Calculated properties

A neutral Se-on-S antisite (site 2 of 7) in TaW3S7Se in Pm (24-atom cell, from the pure elements) was studied in r²SCAN+D3(BJ), where its formation energy E_f equals 0.54 eV.
Within PBEsol, a neutral scandium vacancy defect (next to 3 Al, 7 Ga and 3 Pt) in Sc2Pt2Ga3Al in Cm (32-atom cell, μi = μi(pure element)) is found to have a formation energy E_f of 3.40 eV.
Within r2SCAN, aluminum substituting for tin (site 2 of 3) in SnGe in P-1 (1 out of 12) is found to have a lattice constant a of 4.306 Å, a b-axis lattice constant of 7.484 Å, a c of 11.33 Å, a doped-site bond distance d_avg, averaged over the 4 nearest neighbours of 2.595 Å and a relative variation of the volume per atom of -1.592 %.
Within HSE06, a neutral hydrogen interstitial in Al2NP in Pmn21 (cell size N_atoms = 32) is found to have a computed occupied-unoccupied gap of 0.000 eV.
The (110) surface of Zr2PdAl in P4/mmm (8.5 Å film) was studied in PBEsol, where its E_vac − EF equals 3.86 eV.
Within mBEEF, barium thioaluminate (BaAl2S4) in P4/nbm is found to have an effective mass of electrons of 0.70 m0.
Lead substituting for gallium (site 2 of 3) in GaAlO3 in Cm (1 out of 9) was studied in r2SCAN, where its substitution energy equals 3.75 eV.
SrMgPd(100) in Pnma (15.0 Å slab) was studied in optB88-vdW (remark: doubtful: it includes the strain energy of another functional's geometry), where its surface energy per unit area equals 0.96 J/m².